Formula; System; Functional; Remark; Result
3C-SiC; B–B complex (B_C–B_C), 3C polytype, charge -1, spin 1/2, about C2v symmetry, nucleus: Si with 4 C at 1.88 to 1.89 Å, 4.79 Å from the atom with the most spin, mean of 2 alike; HSE06 hybrid DFT; the isotropic part lacks core polarization; "principal ²⁹Si hyperfine value (smallest in size) -2.48 MHz; principal ²⁹Si hyperfine value (middle in size) -2.79 MHz; principal ²⁹Si hyperfine value (largest in size) -7.23 MHz"
GaF3(01-12) at its fivefold site; reaction Ga* + 3 F* + Hdmae(g) → Ga vacancy + GaF2(dmae)(g) + HF(g) (dmae = 2-dimethylaminoethoxide) at a top Ga atom (originally bonded to 5 F), 2.01 nm² cell; ωB97M-V//r²SCAN+rVV10; r2SCAN+rVV10 missed its lab check on which materials etch; overall reaction energy per atom removed 3.48 eV
Ce-doped MgZnO2 (Pmc2₁) with 3.12% of the Mg sites replaced by Ce (6.6×10²⁰ cm⁻³); ordered alloy phase, periodic dopants in the neutral charge state, undoped r2SCAN lattice vectors, spin-orbit effects omitted; TASK on r²SCAN geometries; not checked against measurements; "shift of the valence band edge on doping (aligned at the host's cores) -0.019 eV; spectral weight kept by the valence band edge 95 %; share of the valence band edge on Ce 0.1 %; spin splitting of the valence band edge (minority minus majority) 0.000 eV; shift of the conduction band edge on doping (aligned at the host's cores) -0.074 eV; spectral weight kept by the conduction band edge 94 %"
one additional F atom incorporated in an amorphous Ti35Al15N50 matrix; in one cell, at the most stable site, with nearby atoms Al 1.77, Ti 2.05, Al 2.61 Å away; r2SCAN meta-GGA; "a most stable site has a host atom moved to another place, and a lower one may have been missed; a learned potential made the glass"; "Bader charge of F -0.89 e; rough partial volume of F 10.0 Å³; change in the cell's magnetic moment on adding F 0.15 μB; largest displacement of a host atom (one of N) 3.03 Å"